DFT results

| Crystal | Space group | System | Theory | Room-temperature linewidth of the acceptor emission band [eV] | Huang-Rhys factor of the defect |
|---|---|---|---|---|---|
| Ga3AlN4 | Cmc21 | C on N's site | the study of a defect (r2SCAN+rVV10, along one configuration coordinate) | 0.45 | 6.9 |